First-principles data

NiCu₃Ag₂ (P-3m1), [0001] axis strained uniaxially by +2% / PET-OMAD-S (machine-learned potential) / minimum optical phonon frequency ω_min at the Γ point (imaginary modes negative) 45.83 1/cm
La2Ru4ZnSn3 (P-4m2) / PET-OMat-S (machine-learned potential) / minimum optical phonon frequency ω_min at the Γ point (imaginary modes negative) -56.93 1/cm
WSn₂S₅Te (P3m1) / DFT (LDA) / volume 20.4 Å^3/atom
BaSrMgMoO₆ (F-43m) / DFT (r2SCAN) (remark: without LO-TO splitting) / highest optical phonon frequency at Γ 808 1/cm